Simulation summary

With r2SCAN+SOC, we obtain for Ti substituting for Ge in stannite Cu2ZnGeSe4 (I-42m) (1 in 4) a substitution energy E_sub of -2.3 eV.
With PET-OMAD-S (machine-learned potential), we obtain for tetragonal Pd4Pt5Ru (101) (P4/mmm, No. 123) (10.8 Å thick film) a specific surface energy of 2.1 J m⁻².
Calculations on a neutral vacancy on the phosphorus sublattice in monoclinic ordered AlP0.25As0.75 (Pm, No. 6) (pure-element reservoirs, 32-atom supercell) with DFT (r2SCAN) yield a defect formation energy of 4.7 eV.
Calculations on trigonal ordered In0.25Al0.125Ga0.625As0.75Sb0.25 (P3m1, No. 156) (dopant pair: middle) with hybrid DFT (HSE06) (remark: doubtful: it includes the strain energy of another functional's geometry) yield a pair association energy (negative favors association) of -0.139 eV.
Calculations on trigonal Mg2Ba2AsPH2 (P31m, No. 157) with hybrid DFT (HSE06) yield a theoretical band gap of 2.5 eV.
Calculations on a 2D slab of monoclinic BiSbSeTe2 (Cm, No. 8) (2 layers thick) with HSE06+D3(BJ) yield a theoretical lowest direct bandgap of 0.845 eV and a hole eff. mass (directional harmonic avg.) of 0.463 mₑ.
With HSE03, we obtain for ZrTiN2 (I41/amd) a N(E) within ~0.4 eV of E_F of 0.370 states/eV per atom.
Calculations on cubic RaF2 (Fm-3m, No. 225) with hybrid DFT (HSE06) yield a lattice parameter a of 6.400 angstrom, a calculated density of 6.689 g/cm3, a ⟨d_NN⟩ of 2.771 angstrom and a shortest interatomic distance of 2.771 angstrom. As measured, RaF2 (Fm-3m) has a = 6.368 Å (fluorite type) and a density of 6.75 g/cm³ (C1).
With DFT-PBEsol, we obtain for a neutral vacancy on the tellurium sublattice (site 1 of 5) in monoclinic ordered Cd0.8Zn0.2Te (Cm, No. 8) (pure-element reservoirs, 30-atom supercell) a defect formation energy of 2.5 eV.
Calculations on trigonal Al6AsN5 (P31m, No. 157) with SG4 yield a volume per atom of 12 Å³ per atom.
Calculations on a (110) film of SrCaAuAg (about 8 Å thick, with Zn for the outermost Ag) with rev-vdW-DF2 yield a theoretical band gap of 0.0 eV.
Calculations on a neutral Zn-on-Sn antisite (9-fold site) in Co2ZnSn4 (R-3m) (28-atom cell, from the pure elements) with MACE-MPA-0 (machine-learned potential) yield a defect formation energy of 0.5 eV.